Computed values

Compound & Case & Method & Remark & Result \\
\hline
clean W(110) & reaction Hf(NMe2)4 → C8H23HfN4* + H* (by C-H scission; Hf(NMe2)4 = tetrakis(dimethylamido)hafnium) at a full inhibitor layer of pinacolborane (bound by HBpin → BC6H12O2* + ½ H2; 2.7 per nm²), less one molecule per cell,, 1.48 nm² supercell, gas pressure 10 Pa & transition-state theory on r2SCAN+rVV10 & not checked against measurements; with estimated vibrations & Arrhenius activation energy of the reaction from the adsorbed state (250 °C) 0.44 eV; log10 of the prefactor of the reaction from the adsorbed state in s⁻¹ (250 °C) 8.5; log10 of the rate constant of the reaction from the adsorbed state in s⁻¹ (250 °C) 4.3; log10 of the reaction probability per collision (250 °C) -4.6 \\
clean (100) surface of TiN & reaction [C4H7O2]* + Ru(EtCp)2 → EtCp* + [C4H7O2]Ru(EtCp)* (Ru(EtCp)2 = bis(ethylcyclopentadienyl)ruthenium) at a full inhibitor layer of butanoic acid (bound by nPrCOOH → C4H7O2* + ½ H2; 5.6 per nm²), less one molecule per cell,, 1.78 nm² supercell, gas pressure 10 Pa & transition-state theory on rev-vdW-DF2//r2SCAN+rVV10 & not checked against measurements; a lower path may exist; from a constrained structure, not a true saddle; with estimated vibrations & Arrhenius activation energy of the reaction from the adsorbed state (250 °C) 5.85 eV; log10 of the rate constant of the reaction from the adsorbed state in s⁻¹ (250 °C) -42.8; log10 of the reaction probability per collision (250 °C) -56.1 \\